According to r2SCAN meta-GGA, BaCuSe2 in I4/mmm has a density of 5.77 g/cm³ and a cohesive energy of 3.97 eV/atom.